Calculated properties

coherent, periodic (111) multilayer of perovskite-phase SrTiO3 and CaZrO3, 3 and 1 cation planes in turn, stress-free, space group R3 by GGA-PBEsol (remark: not checked against measurements) → lowest non-acoustic phonon frequency at the gamma point (40-atom cell, LO-TO splitting omitted) 75 cm⁻¹, highest zone-centre optical phonon frequency in the 40-atom cell without LO-TO splitting 825 cm⁻¹
layered Ruddlesden-Popper perovskite Sr3Zr2O7, (001) film at -2% biaxial strain, space group Cmc21 by GGA-PBEsol (remark: not checked against measurements) → lowest non-acoustic phonon frequency at the gamma point (24-atom cell, LO-TO splitting omitted) 78 cm⁻¹, highest zone-centre optical phonon frequency in the 24-atom cell without LO-TO splitting 795 cm⁻¹
Al/F co-substituted rutile TiO2 (1 Ti-site Al and 1 O-site F per 8 f.u.), lowest arrangement found, (110) film clamped to the lattice of SnO2, space group P1 by GGA-PBEsol (remark: not checked against measurements) → lowest non-acoustic phonon frequency at the gamma point (24-atom cell, LO-TO splitting omitted) 69 cm⁻¹, highest zone-centre optical phonon frequency in the 24-atom cell without LO-TO splitting 806 cm⁻¹
perovskite compound CaHfO3, (001) film at -1% biaxial strain, space group P21/m by GGA-PBEsol (remark: not checked against measurements) → lowest non-acoustic phonon frequency at the gamma point (20-atom cell, LO-TO splitting omitted) 82 cm⁻¹, highest zone-centre optical phonon frequency in the 20-atom cell without LO-TO splitting 802 cm⁻¹
rutile-structured TiO2 with Ti-site co-substitution of 1 Al and 1 Ta per 8-f.u. supercell, lowest arrangement found, (110) film at -2% biaxial strain, space group Cm by GGA-PBEsol (remark: not checked against measurements; for one orientation of the dopants) → lowest non-acoustic phonon frequency at the gamma point (24-atom cell, LO-TO splitting omitted) 60 cm⁻¹, highest zone-centre optical phonon frequency in the 24-atom cell without LO-TO splitting 873 cm⁻¹
rutile TiO2 with 1 Al for Ti and 1 F for O in 8 formula units, lowest arrangement found, stress-free, space group Cm by GGA-PBEsol (remark: not checked against measurements) → lowest non-acoustic phonon frequency at the gamma point (24-atom cell, LO-TO splitting omitted) 63 cm⁻¹, highest zone-centre optical phonon frequency in the 24-atom cell without LO-TO splitting 810 cm⁻¹
layered Ruddlesden-Popper perovskite Sr3Ti2O7, (001) film clamped to the lattice of LaNiO3, space group Ccce by GGA-PBEsol (remark: not checked against measurements) → lowest non-acoustic phonon frequency at the gamma point (24-atom cell, LO-TO splitting omitted) 89 cm⁻¹, highest zone-centre optical phonon frequency in the 24-atom cell without LO-TO splitting 857 cm⁻¹
rutile TiO2 with 2 Al for Ti and 1 O vacancy in 8 formula units, lowest arrangement found, (101) film at +1% biaxial strain, space group P1 by GGA-PBEsol (remark: not checked against measurements) → lowest non-acoustic phonon frequency at the gamma point (23-atom cell, LO-TO splitting omitted) 90 cm⁻¹, highest zone-centre optical phonon frequency in the 23-atom cell without LO-TO splitting 844 cm⁻¹
rutile-phase TiO2 with 1 substitutional C on the Ti sublattice per 8-formula-unit supercell, stress-free, space group Cm by GGA-PBEsol (remark: not checked against measurements) → lowest non-acoustic phonon frequency at the gamma point (24-atom cell, LO-TO splitting omitted) 93 cm⁻¹, highest zone-centre optical phonon frequency in the 24-atom cell without LO-TO splitting 1368 cm⁻¹
perovskite compound PbTiO3, (001) film at -1% biaxial strain, space group Cm by GGA-PBEsol (remark: not checked against measurements; functionals give different space groups) → lowest non-acoustic phonon frequency at the gamma point (20-atom cell, LO-TO splitting omitted) 43 cm⁻¹, highest zone-centre optical phonon frequency in the 20-atom cell without LO-TO splitting 792 cm⁻¹
(111) rs-MgO/rs-BeO SL, 2 and 1 cation planes in turn, stress-free, space group P1 by GGA-PBEsol (remark: not checked against measurements; the rock-salt cell is probably only metastable; the rock-salt cell is far from its ideal form; functionals give different space groups) → lowest non-acoustic phonon frequency at the gamma point (24-atom cell, LO-TO splitting omitted) 101 cm⁻¹, highest zone-centre optical phonon frequency in the 24-atom cell without LO-TO splitting 1123 cm⁻¹
rutile-structured TiO2 with Ti-site co-substitution of 1 Ga and 1 Sb per 8-f.u. supercell, lowest arrangement found, stress-free, space group Imm2 by GGA-PBEsol (remark: not checked against measurements) → lowest non-acoustic phonon frequency at the gamma point (24-atom cell, LO-TO splitting omitted) 36 cm⁻¹, highest zone-centre optical phonon frequency in the 24-atom cell without LO-TO splitting 795 cm⁻¹
anatase-phase TiO2 with 1 Ti replaced by Gd and 1 O replaced by F in a cell of 8 formula units, lowest arrangement found, stress-free, space group Cm by GGA-PBEsol (remark: not checked against measurements) → lowest non-acoustic phonon frequency at the gamma point (24-atom cell, LO-TO splitting omitted) 36 cm⁻¹, highest zone-centre optical phonon frequency in the 24-atom cell without LO-TO splitting 812 cm⁻¹
perovskite SrTiO3 with 1 Zr for Ti in 4 formula units, (001) film at -3% biaxial strain, space group P4 by GGA-PBEsol (remark: not checked against measurements; for one orientation of the dopants) → lowest non-acoustic phonon frequency at the gamma point (20-atom cell, LO-TO splitting omitted) 87 cm⁻¹, highest zone-centre optical phonon frequency in the 20-atom cell without LO-TO splitting 839 cm⁻¹
4-formula-unit SrTiO3 perovskite supercell with 3 Ba substituted for Sr, lowest arrangement found, (001) film clamped to the lattice of SrVO3, space group P4mm by GGA-PBEsol (remark: not checked against measurements; functionals give different forms of the perovskite cell; for one orientation of the dopants) → lowest non-acoustic phonon frequency at the gamma point (20-atom cell, LO-TO splitting omitted) 98 cm⁻¹, highest zone-centre optical phonon frequency in the 20-atom cell without LO-TO splitting 832 cm⁻¹
anatase modification of TiO2, (001) film at -3% biaxial strain, space group I41/amd by GGA-PBEsol (remark: not checked against measurements) → lowest non-acoustic phonon frequency at the gamma point (24-atom cell, LO-TO splitting omitted) 34 cm⁻¹, highest zone-centre optical phonon frequency in the 24-atom cell without LO-TO splitting 855 cm⁻¹
perovskite LaAlO3, (001) film at +2% biaxial strain, space group Imma by GGA-PBEsol (remark: not checked against measurements) → lowest non-acoustic phonon frequency at the gamma point (20-atom cell, LO-TO splitting omitted) 43 cm⁻¹, highest zone-centre optical phonon frequency in the 20-atom cell without LO-TO splitting 730 cm⁻¹
(111) rs-MgO/rs-CaO SL, 1 and 1 cation planes in turn, stress-free, space group R-3m by GGA-PBEsol (remark: not checked against measurements) → lowest non-acoustic phonon frequency at the gamma point (16-atom cell, LO-TO splitting omitted) 176 cm⁻¹, highest zone-centre optical phonon frequency in the 16-atom cell without LO-TO splitting 512 cm⁻¹
anatase-type TiO2 with Ti-site co-doping by 1 Be and 2 Ta per 8 formula units, lowest arrangement found, stress-free, space group P1 by GGA-PBEsol (remark: not checked against measurements) → lowest non-acoustic phonon frequency at the gamma point (24-atom cell, LO-TO splitting omitted) 54 cm⁻¹, highest zone-centre optical phonon frequency in the 24-atom cell without LO-TO splitting 918 cm⁻¹
perovskite compound SrTiO3, (111) film at +0.5% biaxial strain, space group Cc by GGA-PBEsol (remark: not checked against measurements; its symmetry isn't settled) → lowest non-acoustic phonon frequency at the gamma point (20-atom cell, LO-TO splitting omitted) 25 cm⁻¹, highest zone-centre optical phonon frequency in the 20-atom cell without LO-TO splitting 816 cm⁻¹
rutile-type TiO2 with 1 substitutional Al on the Ti sublattice and 1 interstitial H per 8-formula-unit cell, lowest arrangement found, (001) film at +2% biaxial strain, space group P1 by GGA-PBEsol (remark: not checked against measurements) → lowest non-acoustic phonon frequency at the gamma point (25-atom cell, LO-TO splitting omitted) 48 cm⁻¹, highest zone-centre optical phonon frequency in the 25-atom cell without LO-TO splitting 3337 cm⁻¹
perovskite compound BaTiO3, (001) film clamped to the lattice of SrVO3, space group P4mm by GGA-PBEsol (remark: not checked against measurements) → lowest non-acoustic phonon frequency at the gamma point (20-atom cell, LO-TO splitting omitted) 94 cm⁻¹, highest zone-centre optical phonon frequency in the 20-atom cell without LO-TO splitting 822 cm⁻¹
perovskite compound BaZrO3, (001) film at +1% biaxial strain, space group Fmmm by GGA-PBEsol (remark: not checked against measurements; its symmetry isn't settled; a negative frequency is imaginary) → lowest non-acoustic phonon frequency at the gamma point (20-atom cell, LO-TO splitting omitted) -9 cm⁻¹, highest zone-centre optical phonon frequency in the 20-atom cell without LO-TO splitting 775 cm⁻¹
perovskite compound BiScO3, stress-free, space group R3c by GGA-PBEsol (remark: not checked against measurements) → lowest non-acoustic phonon frequency at the gamma point (20-atom cell, LO-TO splitting omitted) 59 cm⁻¹, highest zone-centre optical phonon frequency in the 20-atom cell without LO-TO splitting 649 cm⁻¹